Simulation summary

OH-terminated amorphous SiO2 (4.1 OH nm⁻²), tricarbonyl(1,3-cyclohexadiene)ruthenium adsorbed on a full inhibitor layer of butylphosphonic acid (bound by BuPO3H2 + OH* → PC4H10O3* + H2O; 3.4 per nm²), less one molecule per cell,, in-plane cell area 1.45 nm², pressure of the gas 10 Pa
functional: transition-state theory on ωB97M-V//r²SCAN+rVV10
remark: not checked against measurements; one patch of a glass that a learned potential made; the slab has a lower form; with estimated vibrations
log10 θeq of the intact molecule at 250 °C, neglecting reactions: -5.9